Calculations on Mn substituting for Ti in ZrTi2V3C6 (C2/m) (1 in 4) with DFT-r2SCAN yield a lattice constant a of 15.71 Å, a lattice constant b of 3.032 Å, a lattice constant c of 5.281 Å, a mean distance from the doped site to its 6 nearest neighbours of 2.127 Å and a change in volume per atom of -0.714 %.
With DFT-r2SCAN, we obtain for the O_N defect (site 1 of 2) in Ta4CN3 (P-6m2) (on 1 of 12 sublattice sites) a substitution energy of -1.6 eV.
With PET-OMat-S (machine-learned potential), we obtain for AlPt2Mg (I4/mmm) a formation energy of -0.9 eV/atom.
Calculations on the (101) facet of Zn2GeTe4 (I-42m) (d_slab = 5.3 Å) with DFT-r2SCAN yield a surface energy of 0.2 J/m2.
With DFT-HSE06, we obtain for Rh substituting for Ru in FeSi-type RuSi (P213) (1 in 16) (remark: doubtful: it includes the strain energy of another functional's geometry) a substitution energy of 0.1 eV.
With optPBE-vdW, we obtain for MnCa2O3 (P-3m1) a largest spin moment on one atom of 4.447 μB.
Calculations on the Va_Ta[0] defect (site 2 of 2) in Nb2Ta4HfC7 (C2/m) (supercell of 28 atoms) with DFT-HSE06 yield a density of states within about 0.4 eV of the Fermi level of 0.207 states/eV per atom.
Calculations on Al7SiP6As2 (Imm2) (middle impurity pair) with DFT-r2SCAN (remark: doubtful: the reference from which the result counts may be unsound) yield an interaction energy of the pair (negative for attraction) of 0.038 eV.
With DFT (LDA), we obtain for the (100) facet of AuAsO4 (I-4) (d_slab = 12.1 Å) (remark: doubtful: it includes the strain energy of another functional's geometry) a surface energy of 0.4 J/m2.
Calculations on Co8FeCr3 (Cm) with MACE-MPA-0 (machine-learned potential) yield a transverse speed of sound in a polycrystal of 3.493 km/s and an elastic Debye temperature of 525.4 K.
Calculations on the Cl_Se defect (site 3 of 3) in Zn8Se3Te5 (P3m1) (on 1 of 9 sublattice sites) with DFT-r2SCAN yield a calculated widest gap near the Fermi level of 0.685 eV and a calculated gap between filled and empty levels of 0.000 eV.
With DFT-PBEsol, we obtain for Sn2Ta (Fddd) a density of states within about 0.4 eV of the Fermi level of 0.505 states/eV per atom.